BaSr3S4 in P4/mmm, (110) surface, 12.2 Å film by HSE06 => ionisation energy 4.93 eV
La$_5$CSe$_4$ in I4, no. 79, tellurium-for-selenium substitution ($\mathrm{Te_{Se}}$), 1 in 12 by r2SCAN => substitution energy 1.13 eV
AsP$_3$, lead-for-arsenic substitution ($\mathrm{Pb_{As}}$) in a sheet, 1 in 12 by PBEsol+D3(BJ) (remark: doubtful) => work function Φ 5.23 eV
Co$_3$MoSi$_5$ in P3m1, no. 156, (11$\bar{2}$0) face, 3.8 Å film by LDA => work function Φ 4.91 eV
CuSr in P6$_3$/mmc, no. 194, palladium-for-copper substitution ($\mathrm{Pd_{Cu}}$) (site 2 of 2), 1 in 16 by rev-vdW-DF2 (remark: doubtful: it includes the strain energy of another functional's geometry) => substitution energy -0.86 eV
HfPd4Zn5 in P4/mmm, (110) surface, 6.5 Å film by MACE-MPA-0 (machine-learned potential) => surface energy 1.25 J/m^2
Ta4CoSi in P4/mcc by r2SCAN-L => density of electronic states g(E) within roughly 0.4 eV on either side of the Fermi level 0.745 states/eV per atom
Ca$_5$As$_4$P$_4$ in C2/m, no. 12, neutral calcium vacancy defect ($\mathrm{Vac_{Ca}}$) (site 2 of 3), 26-atom cell by HISS => calculated widest band gap in the vicinity of the Fermi level 0.955 eV, net spin magnetisation per cell 2 Bohr magnetons, highest spin moment of any atom 0.260 Bohr magnetons